formula  symmetry  functional  remark  energy of mixing from SrRuP and CaRuP in the P4/nmm structure [meV/atom]
SrCaRu2P2  Imma  DFT (PBEsol)  doubtful: the cell and its end members may not have kept one structure  6.499
SrCa3Ru4P4  I4mm  r2SCAN+SOC  doubtful: it includes the strain energy of another functional's geometry  -2.669